First-principles data

Crystal  Functional  Remark  Energy of reaction with all species adsorbed separately [eV]
the reaction cyclo[C(C(CH3)2)CHCHC(CH3)CHCH]* → cyclo[C(C(CH2)(CH3))CHCHC(CH3)CHCH]* + H* on Ru(10-11)  rev-vdW-DF2  not checked against measurements  -0.65
the reaction HCOOH* → COOH* + H* on Mo(111)  r2SCAN+rVV10//rev-vdW-DF2  not checked against measurements  -0.42